DFT results

At the rVV10 level, InGa3BAs5 in R3m shows a density of states within about 0.2 eV of the Fermi energy of 0.035 states/eV per atom.